| compound | symmetry | case | method | remark | result | observed |
|---|---|---|---|---|---|---|
| CrIr | P4/mmm | - | r2SCAN | - | volume per atom 13 Å³/atom | - |
| Sr$_2$Ca$_2$Mg(110) slab | I4/mmm | 8.8 Å thick layer | PBEsol | - | surface formation energy 0.5 J/m^2 | - |
| CrSb$_3$Se$_6$S$_2$ | C2/m | - | r2SCAN+rVV10 | - | theoretical density 5.358 g/cm^3; mean nearest-neighbour (NN) spacing 2.569 Å; a-axis length 12.91 Å; unit-cell parameter b 7.503 Å; cell length c 7.468 Å; cell angle beta (conventional cell) 125.1 degrees | - |
| Mg$_2$Zn$_4$Se$_4$STe | Cm | - | r2SCAN | - | formation enthalpy -1.0 eV atom⁻¹ | - |
| BeZnGe$_2$As$_4$ | C2 | - | PBEsol | - | m$_h$* (harmonic average over directions) 0.134 mₑ | - |
| Heusler TiPd$_2$In | - | - | PBEsol | - | formation enthalpy -0.6 eV atom⁻¹ | - |
| TaCo2Al | Fm-3m | V substituting for Co, 1 in 16 | r2SCAN | - | mean density of states in a window of roughly ±0.4 eV centred on E$_F$ 0.221 states/eV per atom; spin polarization near E$_F$ 71.21 %; M$_{tot}$ per cell 18 Bohr magnetons; largest single-site spin moment (m$_{max}$) 1.788 Bohr magnetons | - |
| TeO$_2$(010) slab | Fdd2 | 10.6 Å thick layer | HSE06 | - | E$_{vac}$ − E$_{VBM}$ 6.7 eV | - |
| In$_2$GeSiO$_7$ | Cm | neutral Si-site vacancy, simulation box of 44 atoms | PBEsol | doubtful: the cell isn't fully relaxed | M$_{tot}$ per cell 2 Bohr magnetons; largest single-site spin moment (m$_{max}$) 0.697 Bohr magnetons | - |
| monoclinic Y$_2$O$_3$ | C2/m | Cd incorporated on the Y sublattice (site 1 of 3), sublattice concentration 1/18 | r2SCAN | doubtful: the result may have an error that comes from the set-up or the analysis | average distance from the dopant site to its 7 nearest neighbors 2.480 Å | - |
| Cu$_2$NiAsS$_4$(100) slab | I-42m | 7.8 Å thick layer | HISS | - | WF 5.3 eV | - |
| InCrO$_3$ | R-3 | - | SevenNet-0 (machine-learned potential) | - | bulk modulus K 180 GPa | - |
| CuAg3Cd2Si2Te8 | C2 | - | HSE06 | - | mixing energy relative to Cu$_2$CdSiTe$_4$ and Ag$_2$CdSiTe$_4$ in the I-42m structure 3.730 meV/atom | - |
| α-V$_2$O$_5$ | - | Mn incorporated on the vanadium sublattice, sublattice concentration 1/8 | DD-r2SCANH | - | calculated energy gap between occupied and unoccupied states 3.598 eV; M$_{tot}$ per cell 2 Bohr magnetons; largest single-site spin moment (m$_{max}$) 2.115 Bohr magnetons | - |
| NaLiZnO2 | C2/m | (100) surface, 5.3 Å film | HISS | - | calculated min. direct gap 4.123 eV | - |
| ZrPbO4 | I41/a | (110) surface, 3.7 Å film | r2SCAN | - | E$_{vac}$ − E$_{VBM}$ 6.9 eV | - |
| NiCu$_2$Al | P4/mmm | - | PBEsol+DMFT | - | largest screened d-shell local moment in the paramagnetic phase 0.065 Bohr magnetons; highest instantaneous on-site magnetic moment of the d electrons 0.948 Bohr magnetons | - |
| Sc$_2$S$_3$ | Fddd | - | TM | - | calculated maximum bandgap in the neighbourhood of the Fermi energy 1.157 eV; calculated energy gap between occupied and unoccupied states 1.157 eV | band gap 2.8 eV |
| Mg$_3$MnN$_3$ | P3 | neutral Mn-site vacancy, simulation box of 42 atoms | PBEsol+DMFT | - | largest screened d-shell local moment in the paramagnetic phase 2.107 Bohr magnetons; highest instantaneous on-site magnetic moment of the d electrons 2.548 Bohr magnetons | - |
| SrCo$_2$Ga$_5$ | Immm | - | r2SCAN | - | a-axis length 4.017 Å; unit-cell parameter b 6.856 Å; cell length c 10.08 Å; theoretical density 6.630 g/cm^3; mean nearest-neighbour (NN) spacing 2.451 Å; shortest interatomic distance 2.248 Å | - |
| Ca3Ag2Ga | P4/mmm | - | PET-OMAD-S (machine-learned potential) | - | bulk modulus K 40 GPa | - |
| WCr(110) slab | Pm-3m | 6.4 Å thick layer | HSE06 | - | WF 4.9 eV | - |
| AlB$_2$N$_2$P(100) slab | I-4m2 | 4.5 Å thick layer | HISS | doubtful: it includes the strain energy of another functional's geometry | surface formation energy 2.0 J/m^2 | - |
| TaSn$_2$(0001) slab | P6$_4$22 | 12.3 Å thick layer | r2SCAN | - | mean density of states in a window of roughly ±0.2 eV centred on E$_F$ 0.813 states/eV per atom | - |
| HfMoN | P4/nmm | - | MACE-MPA-0 (machine-learned potential) | - | bulk modulus K 300 GPa | - |
| rhombohedral Mn$_5$Al$_8$ | - | Mg incorporated on the Mn sublattice (next to 6 Al and 6 Mn), sublattice concentration 1/10 | r2SCAN+rVV10 | - | mean density of states in a window of roughly ±0.4 eV centred on E$_F$ 0.492 states/eV per atom; spin polarization near E$_F$ -25.08 %; largest single-site spin moment (m$_{max}$) 3.349 Bohr magnetons | - |
| HfSnTe4 | P3m1 | Pb substituting for Sn, 1 in 4 | r2SCAN+rVV10 | doubtful: it includes the strain energy of another functional's geometry | energy of substitution 0.5 eV | - |
| TiGe2 | P6222 | (0001) surface, 11.3 Å film | r2SCAN | - | mean nearest-neighbour (NN) spacing 2.632 Å; slab thickness between the outermost nuclei 9.162 Å; shortest interatomic distance 2.604 Å | - |
| Cs2Ga2As2O | C2/m | (110) surface, 3.8 Å film | HSE06 | - | E$_{vac}$ − E$_{VBM}$ 3.5 eV | - |
| L12 TiAl3 | Pm-3m | Ir substituting for Ti, 25% Ir | optB88-vdW | - | mean density of states in a window of roughly ±0.4 eV centred on E$_F$ 0.438 states/eV per atom | - |
| Ba$_4$Rh$_2$Ag | I-42d | Cu incorporated on the Ag sublattice, sublattice concentration 1/4 | AM05 | - | mean density of states in a window of roughly ±0.4 eV centred on E$_F$ 0.476 states/eV per atom | - |
| Hf$_2$Fe$_7$ | C2/m | - | r2SCAN | - | mean density of states in a window of roughly ±0.4 eV centred on E$_F$ 0.584 states/eV per atom; spin polarization near E$_F$ -23.34 %; largest single-site spin moment (m$_{max}$) 2.722 Bohr magnetons | - |